Computed values

With LAK on r²SCAN geometries, we obtain for an O atom (bonded to 1 In, 2 Ga and 1 Zn at 1.87 to 2.37 Å) in low-density a-InGaZnO4 (ρ = 5.24 g/cm³) (quenched, defect-free, sample ID 6) (remark: such values missed their lab check; a learned potential made the glass; the sign means little, as η is near 1) a ¹⁷O C_Q of 2.57 MHz.